First-principles data

CaMn(CO3)2 (R-3) was studied in r2SCAN+U, where its bulk modulus equals 96 GPa. Within r2SCAN+D4, Pt2Te (Cmcm) is found to have an E_form of -0.17 eV per atom.